DFT (r2SCAN) run on trigonal RbHgTlCl6 (space group P312, #149), at the lattice parameters of CsHgTlCl6 finished: m_e* = 0.98 m₀